Relaxed structures from a DFT study of CH3CH(CH3)OH adsorbed on Ru(0001) precovered with 2.9 CH2CHCH2 per nm²

They can include metastable forms and reference structures, such as a clean host or a free molecule. Learned potentials proposed many of the starting structures, and made any amorphous part.

A slab (C12H23ORu64), relaxed in rev-vdW-DF2 with the first 32 atoms held:
100
Lattice="10.8425 0 0 -5.4212 9.3898 0 0 0 25" pbc="T T F"
Ru 0 1.565 6
Ru 2.711 1.565 6
Ru 5.421 1.565 6
Ru 8.132 1.565 6
Ru -1.355 3.912 6
Ru 1.355 3.912 6
Ru 4.066 3.912 6
Ru 6.777 3.912 6
Ru -2.711 6.26 6
Ru 0 6.26 6
Ru 2.711 6.26 6
Ru 5.421 6.26 6
Ru -4.066 8.607 6
Ru -1.355 8.607 6
Ru 1.355 8.607 6
Ru 4.066 8.607 6
Ru 1.355 0.783 8.138
Ru 4.066 0.783 8.138
Ru 6.777 0.783 8.138
Ru 9.487 0.783 8.138
Ru 0 3.13 8.138
Ru 2.711 3.13 8.138
Ru 5.421 3.13 8.138
Ru 8.132 3.13 8.138
Ru -1.355 5.477 8.138
Ru 1.355 5.477 8.138
Ru 4.066 5.477 8.138
Ru 6.777 5.477 8.138
Ru -2.711 7.825 8.138
Ru 0 7.825 8.138
Ru 2.711 7.825 8.138
Ru 5.421 7.825 8.138
Ru -1.342 3.907 10.249
Ru -4.051 8.602 10.241
Ru 0.004 1.559 10.263
Ru 2.718 1.557 10.281
Ru 5.421 1.56 10.297
Ru 8.14 1.558 10.252
Ru 1.357 3.905 10.269
Ru 4.074 3.906 10.257
Ru 6.774 3.91 10.272
Ru 2.713 6.25 10.28
Ru -2.71 6.254 10.284
Ru 0.002 6.252 10.259
Ru 5.431 6.259 10.265
Ru -1.344 8.6 10.283
Ru 1.365 8.595 10.259
Ru 4.085 8.606 10.278
Ru 1.366 0.786 12.306
Ru 6.786 0.763 12.305
Ru 2.71 3.107 12.308
Ru 8.148 3.11 12.29
Ru -1.342 5.514 12.316
Ru 4.063 5.463 12.303
Ru -2.703 7.824 12.314
Ru 0.002 7.834 12.307
Ru 2.696 7.803 12.301
Ru 4.068 0.75 12.376
Ru 9.464 0.759 12.419
Ru 0.016 3.119 12.377
Ru 5.439 3.11 12.381
Ru 6.823 5.45 12.388
Ru 1.379 5.471 12.411
Ru 5.407 7.822 12.373
C 0.266 4.879 14.435
C 10.157 0.081 14.52
C 8.853 0.657 14.543
H 2.759 1.013 14.469
C 5.561 3.182 14.54
C 0.056 3.445 14.514
C 5.772 4.604 14.477
C 7.065 5.222 14.537
H -0.628 5.526 14.55
C 4.977 8.031 14.481
H 4.894 5.25 14.638
C 1.539 5.509 14.589
O 3.678 0.757 14.744
H 2.588 9.374 14.749
H 0.157 0.725 14.797
H 7.89 4.56 14.838
H 4.103 7.436 14.796
H -2.236 8.126 14.823
H 6.406 2.588 14.916
H 4.601 2.845 14.936
H -0.909 3.158 14.948
H 1.563 6.541 14.949
H 0.206 8.429 14.928
H 8.724 1.653 14.97
H 0.892 2.894 14.969
H 2.354 4.882 14.971
H 7.136 6.217 14.982
H 5.881 7.712 15.014
C -1.813 8.907 15.499
C -0.391 8.536 15.853
H -0.364 7.584 16.403
H -3.734 9.382 16.405
H 0.072 9.322 16.473
C -2.715 9.093 16.708
H -2.788 8.152 17.275
H 3.108 0.483 17.372

A slab (C12H23ORu64), relaxed in rev-vdW-DF2 with the first 32 atoms held:
100
Lattice="10.8425 0 0 -5.4212 9.3898 0 0 0 25" pbc="T T F"
Ru 0 1.565 6
Ru 2.711 1.565 6
Ru 5.421 1.565 6
Ru 8.132 1.565 6
Ru -1.355 3.912 6
Ru 1.355 3.912 6
Ru 4.066 3.912 6
Ru 6.777 3.912 6
Ru -2.711 6.26 6
Ru 0 6.26 6
Ru 2.711 6.26 6
Ru 5.421 6.26 6
Ru -4.066 8.607 6
Ru -1.355 8.607 6
Ru 1.355 8.607 6
Ru 4.066 8.607 6
Ru 1.355 0.783 8.138
Ru 4.066 0.783 8.138
Ru 6.777 0.783 8.138
Ru 9.487 0.783 8.138
Ru 0 3.13 8.138
Ru 2.711 3.13 8.138
Ru 5.421 3.13 8.138
Ru 8.132 3.13 8.138
Ru -1.355 5.477 8.138
Ru 1.355 5.477 8.138
Ru 4.066 5.477 8.138
Ru 6.777 5.477 8.138
Ru -2.711 7.825 8.138
Ru 0 7.825 8.138
Ru 2.711 7.825 8.138
Ru 5.421 7.825 8.138
Ru -1.355 3.912 10.249
Ru -1.35 8.602 10.229
Ru -0.002 1.572 10.262
Ru 2.719 1.57 10.262
Ru 5.415 1.57 10.27
Ru 8.143 1.562 10.286
Ru 1.354 3.914 10.277
Ru 4.072 3.918 10.261
Ru 6.775 3.903 10.273
Ru -2.701 6.248 10.266
Ru 0.008 6.258 10.28
Ru 2.722 6.256 10.28
Ru 5.425 6.251 10.283
Ru -4.062 8.597 10.258
Ru 1.37 8.608 10.289
Ru 4.073 8.609 10.274
Ru 6.803 0.82 12.343
Ru 9.492 0.774 12.347
Ru 8.164 3.132 12.309
Ru 2.679 3.167 12.344
Ru 1.375 5.503 12.316
Ru 4.063 5.455 12.32
Ru -2.694 7.831 12.289
Ru -0.008 7.83 12.319
Ru 5.417 7.81 12.32
Ru 1.35 0.751 12.363
Ru 4.058 0.763 12.396
Ru 5.448 3.078 12.38
Ru 0.058 3.166 12.354
Ru -1.327 5.494 12.382
Ru 6.773 5.49 12.379
Ru 2.728 7.789 12.364
C 0.014 0.248 14.15
C 5.848 1.895 14.226
C 1.143 2.508 14.231
H 9.846 0.768 14.308
H 6.739 1.169 14.303
C -1.026 9.173 14.327
C -2.696 4.844 14.398
H -0.118 8.53 14.423
C 1.164 1.068 14.472
C 4.569 1.21 14.465
H 0.154 3.004 14.461
H 8.164 3.733 14.481
C -1.426 5.508 14.547
C 6.867 5.485 14.542
H 5.395 8.639 14.621
H 1.944 3.087 14.722
O 2.775 7.896 14.73
H 2.134 8.639 14.718
H -1.896 8.714 14.813
H 6.116 2.699 14.93
H 6.046 4.871 14.92
H 3.816 5.491 14.91
H 1.479 6.276 14.904
H 3.806 1.772 15.012
H -0.607 4.907 14.954
H -1.467 6.514 14.981
H 6.884 6.495 14.973
H 1.947 0.643 15.104
C 2.225 6.807 15.537
C 3.376 5.876 15.848
H 3.019 5.014 16.434
H 4.159 6.398 16.419
H 0.738 8.066 16.509
C 1.553 7.375 16.775
H 1.117 6.561 17.372
H 2.283 7.914 17.399

A slab (C12H23ORu64), relaxed in rev-vdW-DF2 with the first 32 atoms held:
100
Lattice="10.8425 0 0 -5.4212 9.3898 0 0 0 25" pbc="T T F"
Ru 0 1.565 6
Ru 2.711 1.565 6
Ru 5.421 1.565 6
Ru 8.132 1.565 6
Ru -1.355 3.912 6
Ru 1.355 3.912 6
Ru 4.066 3.912 6
Ru 6.777 3.912 6
Ru -2.711 6.26 6
Ru 0 6.26 6
Ru 2.711 6.26 6
Ru 5.421 6.26 6
Ru -4.066 8.607 6
Ru -1.355 8.607 6
Ru 1.355 8.607 6
Ru 4.066 8.607 6
Ru 1.355 0.783 8.138
Ru 4.066 0.783 8.138
Ru 6.777 0.783 8.138
Ru 9.487 0.783 8.138
Ru 0 3.13 8.138
Ru 2.711 3.13 8.138
Ru 5.421 3.13 8.138
Ru 8.132 3.13 8.138
Ru -1.355 5.477 8.138
Ru 1.355 5.477 8.138
Ru 4.066 5.477 8.138
Ru 6.777 5.477 8.138
Ru -2.711 7.825 8.138
Ru 0 7.825 8.138
Ru 2.711 7.825 8.138
Ru 5.421 7.825 8.138
Ru 8.131 1.563 10.23
Ru -4.049 8.601 10.242
Ru 0.012 1.562 10.267
Ru 2.725 1.555 10.274
Ru 5.423 1.557 10.306
Ru -1.344 3.911 10.251
Ru 1.359 3.905 10.265
Ru 4.08 3.904 10.255
Ru 6.778 3.909 10.269
Ru 2.708 6.247 10.285
Ru -2.709 6.255 10.287
Ru 0.005 6.252 10.261
Ru 5.432 6.264 10.27
Ru -1.339 8.6 10.286
Ru 1.361 8.593 10.266
Ru 4.092 8.607 10.27
Ru 1.367 0.774 12.301
Ru 6.795 0.762 12.336
Ru 2.708 3.101 12.301
Ru 8.142 3.126 12.29
Ru 4.066 5.444 12.305
Ru -1.352 5.5 12.325
Ru -2.71 7.826 12.318
Ru -0.007 7.824 12.308
Ru 2.74 7.793 12.32
Ru 4.069 0.751 12.376
Ru 9.484 0.808 12.383
Ru 0.019 3.112 12.381
Ru 5.437 3.113 12.379
Ru 1.381 5.468 12.392
Ru 6.806 5.478 12.386
Ru 5.376 7.847 12.388
C 4.122 8.108 14.23
C 8.343 0.972 14.275
H 3.071 7.67 14.311
H 7.358 0.438 14.375
H 2.725 1.025 14.437
C 0.152 4.745 14.407
C 5.536 4.704 14.388
C 9.53 0.168 14.462
C 0.025 3.316 14.537
C 5.428 3.277 14.535
H -0.785 5.344 14.486
H 4.58 5.276 14.451
C 1.384 5.46 14.562
C 6.748 5.459 14.554
H -2.315 8.113 14.705
O 3.619 0.742 14.769
H 8.315 1.948 14.772
H 4.47 2.893 14.893
H -0.928 2.972 14.947
H 1.314 6.487 14.929
H 6.654 6.488 14.911
H 4.723 7.504 14.929
H 10.363 0.605 15.021
H 0.89 2.812 14.988
H 6.285 2.777 15.002
H 2.217 4.891 14.992
H 7.592 4.917 15.001
H 0.097 8.381 15.064
C -1.958 8.863 15.456
C -0.582 8.457 15.932
H -3.969 9.285 16.145
H -0.619 7.48 16.435
C -2.991 8.996 16.561
H -0.174 9.206 16.63
H -3.116 8.035 17.084
H 2.739 0.368 17.293

A slab (C12H23ORu64), relaxed in rev-vdW-DF2 with the first 32 atoms held:
100
Lattice="10.8425 0 0 -5.4212 9.3898 0 0 0 25" pbc="T T F"
Ru 0 1.565 6
Ru 2.711 1.565 6
Ru 5.421 1.565 6
Ru 8.132 1.565 6
Ru -1.355 3.912 6
Ru 1.355 3.912 6
Ru 4.066 3.912 6
Ru 6.777 3.912 6
Ru -2.711 6.26 6
Ru 0 6.26 6
Ru 2.711 6.26 6
Ru 5.421 6.26 6
Ru -4.066 8.607 6
Ru -1.355 8.607 6
Ru 1.355 8.607 6
Ru 4.066 8.607 6
Ru 1.355 0.783 8.138
Ru 4.066 0.783 8.138
Ru 6.777 0.783 8.138
Ru 9.487 0.783 8.138
Ru 0 3.13 8.138
Ru 2.711 3.13 8.138
Ru 5.421 3.13 8.138
Ru 8.132 3.13 8.138
Ru -1.355 5.477 8.138
Ru 1.355 5.477 8.138
Ru 4.066 5.477 8.138
Ru 6.777 5.477 8.138
Ru -2.711 7.825 8.138
Ru 0 7.825 8.138
Ru 2.711 7.825 8.138
Ru 5.421 7.825 8.138
Ru 4.075 3.916 10.247
Ru -2.7 6.254 10.249
Ru 0.001 1.567 10.272
Ru 2.714 1.566 10.265
Ru 5.427 1.571 10.264
Ru 8.143 1.564 10.279
Ru -1.349 3.917 10.283
Ru 1.364 3.897 10.288
Ru 6.781 3.911 10.285
Ru 0.008 6.258 10.255
Ru 2.708 6.261 10.255
Ru 5.439 6.256 10.258
Ru -4.068 8.611 10.265
Ru -1.34 8.604 10.269
Ru 1.367 8.604 10.263
Ru 4.056 8.615 10.271
Ru 1.337 0.771 12.336
Ru 4.094 0.792 12.296
Ru 6.794 0.797 12.308
Ru 9.487 0.794 12.317
Ru -0.008 3.136 12.321
Ru -1.351 5.478 12.305
Ru 1.322 5.469 12.315
Ru 4.058 5.465 12.301
Ru 5.393 7.784 12.316
Ru 2.699 3.133 12.393
Ru 5.421 3.126 12.371
Ru 8.161 3.149 12.365
Ru 6.775 5.563 12.372
Ru 2.737 7.829 12.393
Ru -2.693 7.874 12.377
Ru 0.015 7.857 12.374
C 6.376 6.79 14.233
H 5.503 7.513 14.329
C -3.03 8.896 14.294
H 1.461 0.13 14.404
C 3.983 3.796 14.391
C 1.437 7.188 14.408
H 8.279 1.895 14.485
C 5.24 3.106 14.531
H 4.022 4.908 14.455
H 1.316 6.084 14.494
C -3.195 7.475 14.473
C 0.232 7.969 14.52
H -0.422 2.933 14.603
C 2.687 3.199 14.563
C 2.762 7.707 14.566
O 8.342 2.844 14.771
H -2.162 9.361 14.776
H 6.09 3.676 14.916
H 1.887 3.858 14.913
H 6.14 5.942 14.896
H 3.519 7.003 14.925
H 0.38 8.988 14.905
H 5.177 2.098 14.961
H 2.665 2.206 15.024
H -2.436 6.928 15.034
H -0.619 7.46 14.978
H 2.844 8.7 15.02
H -1.303 5.154 15.056
C -1.207 3.043 15.398
C -1.184 4.464 15.91
H 9.879 0.976 15.996
H -0.224 4.683 16.401
C -0.967 1.979 16.453
H -2.001 4.638 16.628
H 0.013 2.133 16.931
H 9.095 2.011 17.228

A slab (C12H23ORu64), relaxed in rev-vdW-DF2 with the first 32 atoms held:
100
Lattice="10.8425 0 0 -5.4212 9.3898 0 0 0 25" pbc="T T F"
Ru 0 1.565 6
Ru 2.711 1.565 6
Ru 5.421 1.565 6
Ru 8.132 1.565 6
Ru -1.355 3.912 6
Ru 1.355 3.912 6
Ru 4.066 3.912 6
Ru 6.777 3.912 6
Ru -2.711 6.26 6
Ru 0 6.26 6
Ru 2.711 6.26 6
Ru 5.421 6.26 6
Ru -4.066 8.607 6
Ru -1.355 8.607 6
Ru 1.355 8.607 6
Ru 4.066 8.607 6
Ru 1.355 0.783 8.138
Ru 4.066 0.783 8.138
Ru 6.777 0.783 8.138
Ru 9.487 0.783 8.138
Ru 0 3.13 8.138
Ru 2.711 3.13 8.138
Ru 5.421 3.13 8.138
Ru 8.132 3.13 8.138
Ru -1.355 5.477 8.138
Ru 1.355 5.477 8.138
Ru 4.066 5.477 8.138
Ru 6.777 5.477 8.138
Ru -2.711 7.825 8.138
Ru 0 7.825 8.138
Ru 2.711 7.825 8.138
Ru 5.421 7.825 8.138
Ru -1.344 8.611 10.224
Ru 0.017 1.575 10.28
Ru 2.716 1.563 10.258
Ru 5.436 1.57 10.297
Ru 8.132 1.556 10.268
Ru -1.364 3.906 10.255
Ru 1.355 3.906 10.258
Ru 4.07 3.905 10.285
Ru 6.775 3.905 10.277
Ru 5.423 6.248 10.259
Ru -2.705 6.255 10.272
Ru 0 6.255 10.256
Ru 2.716 6.258 10.277
Ru -4.053 8.6 10.274
Ru 1.359 8.604 10.271
Ru 4.069 8.603 10.259
Ru 4.058 0.791 12.344
Ru 9.496 0.769 12.31
Ru 2.697 3.142 12.305
Ru 8.119 3.139 12.322
Ru 1.371 5.47 12.302
Ru 4.049 5.461 12.32
Ru 6.75 5.486 12.307
Ru -0.013 7.803 12.304
Ru 5.434 7.785 12.299
Ru 1.334 0.743 12.362
Ru 6.775 0.777 12.373
Ru 0.008 3.121 12.384
Ru 5.425 3.163 12.371
Ru -1.351 5.474 12.377
Ru -2.708 7.831 12.397
Ru 2.721 7.799 12.38
C -1.684 8.709 14.148
H 3.998 0.435 14.263
C 2.782 9.314 14.335
H 9.168 0.501 14.37
C -1.213 3.979 14.421
C 1.39 0.158 14.461
C 7.005 0.704 14.52
H 4.271 2.654 14.504
H 8.641 3.473 14.509
C -1.213 5.41 14.538
C 2.9 7.898 14.546
C -3.066 8.435 14.477
C -0.048 3.156 14.556
H -0.896 8.108 14.632
O 5.104 3.137 14.741
H 4.193 5.012 14.716
H 1.759 1.083 14.935
H 7.138 1.729 14.879
H -0.205 2.144 14.933
H -0.284 5.841 14.934
H 3.883 7.527 14.858
H -5.003 9.268 14.897
H 6.18 0.19 15.027
H 0.839 3.648 14.973
H 6.624 5.246 14.951
H -2.116 5.865 14.952
H 2.062 7.402 15.051
H -3.297 7.54 15.064
C 4.735 4.356 15.443
C 6.024 5.028 15.854
H 2.893 3.523 16.232
H 5.816 5.978 16.368
H 6.612 4.379 16.523
C 3.807 4.02 16.597
H 3.504 4.939 17.12
H 4.305 3.352 17.316
